Task: estimate the GGA-PBEsol result for geversite (PtSb$_{2}$).
Answer: near-Fermi-level density of states (DOS, window half-width ≈ 0.4 eV) 0.179 states/eV per atom

Task: estimate the DFT-LDA result for Br$_{2}$Cu$_{6}$FI$_{3}$ [#157] (remark: doubtful).
Answer: highest Γ-point phonon frequency of the simulation cell 319.3 cm-1